Simulation summary

| compound | case | theory | remark | ⁶⁷Zn NQCC (C_Q) [MHz] |
|---|---|---|---|---|
| InGaZnO4 (amorphous, low density, 5.24 g/cm³) | Zn atom (bonded to 4 O; 3.54 Å from the defect) at interstitial H (charge +1; as a hydroxyl; nearest metals Ga at 2.3 Å, Zn at 2.6 Å, Zn at 2.8 Å, Ga at 3.3 Å and In at 3.5 Å) | HSE06 on r2SCAN geometries | such values missed their lab check; a learned potential made the glass | -17.9 |